Crystal	System	Functional	Remark	Result
bare Ru(0001)	reaction [C4H10O3P]H* + Hf(NMe2)4 → [C4H10O3P]Hf(NMe2)3* + HNMe2 (Hf(NMe2)4 = tetrakis(dimethylamido)hafnium) at a full inhibitor layer of butylphosphonic acid (bound by BuPO3H2 → PC4H10O3* + ½ H2; 5.7 per nm²), 1.57 nm² cell, gas at 10 Pa	transition-state theory on rev-vdW-DF2//r2SCAN+rVV10	not checked against measurements; a lower path may exist; from a constrained structure, not a true saddle; the final products' energy is unknown; the reference layer relaxed to a lower form; with estimated vibrations	lg(r$_{net}$ / s⁻¹) per site, competing pathways excluded, T = 150 °C -69.2; lg(r$_{net}$ / s⁻¹) per site, competing pathways excluded, T = 250 °C -57.3; lg(r$_{net}$ / s⁻¹) per site, competing pathways excluded, T = 350 °C -49.1
amorphous SiO$_2$ film surface with an areal OH density of 4.1/nm²	reaction C3H9OSi* + H* → C3H10OSi at a full inhibitor layer of (dimethylamino)trimethylsilane (bound by SiMe3(NMe2) + H* → SiC3H9* + C2H7N; 2.8 per nm²), cell footprint 1.45 nm²	transition-state theory on rev-vdW-DF2//r2SCAN+rVV10	r2SCAN+rVV10 missed its lab check on layers' densities and losses; a lower path may exist; an unconfirmed saddle; one patch of a glass that a learned potential made; the loss may only thin the layer; the slab has a lower form; with estimated vibrations	lg(r$_{net}$ / s⁻¹) per site, competing pathways excluded, T = 150 °C -3.7; lg(r$_{net}$ / s⁻¹) per site, competing pathways excluded, T = 250 °C -0.4; lg(r$_{net}$ / s⁻¹) per site, competing pathways excluded, T = 350 °C 1.9; lg(r$_{net}$ / s⁻¹) per site, competing pathways excluded, T = 450 °C 3.5